Rb2PdI6 [Fm-3m], (111) surface, 12.8 Å film; DFT-HSE06; E_vac − E_VBM: 6.09 eV
Mn3Ga2Al intermetallic [No. 65], neutral vacant Mn site (next to 2 Al, 6 Ga and 4 Mn), 36-atom cell; DFT-r2SCAN; density of states within about 0.4 eV of the Fermi energy: 0.481 states/eV per atom; electron spin polarization in an energy window around EF: -24.51 %; net spin magnetic moment per cell: 48.6 Bohr magnetons; largest atomic spin magnetic moment: 3.472 Bohr magnetons
yttrium manganese aluminum silicide Y3MnAl3Si2 [No. 189]; HISS (remark: not the ground state); density of states within about 0.4 eV of the Fermi energy: 0.309 states/eV per atom; electron spin polarization in an energy window around EF: 5.58 %; largest atomic spin magnetic moment: 4.175 Bohr magnetons
Co [No. 191]; TASK; net magnetization: 1.80 μB per atom; vs expt.: Co (P63/mmc): saturation moment per atom 1.72 μB (bulk)
Fe5Pt5Pd2 intermetallic [No. 12]; EAM (force field); compression modulus: 214 GPa
SrMgLaIn intermetallic, thin (110)-oriented layer, about 14 Å thick, with Cd for the outermost In; DFT-PBEsol; average nearest-neighbor distance ⟨dNN⟩: 3.306 Å; vertical height h between the lowest and highest atoms: 11.44 Å; dNN between a substituted site and the rest of the film: 3.246 Å
Ta4WCr intermetallic [No. 123], (110)-oriented surface, 6.7 Å film; DFT-PBEsol; E_vac − EF: 4.76 eV
Mg2SeI2, Te dopant on a Se site in a sheet, 1 in 7; N12-SX; calculated widest band gap in the vicinity of the Fermi level: 3.462 eV; calculated ε(lowest unoccupied) − ε(highest occupied): 3.462 eV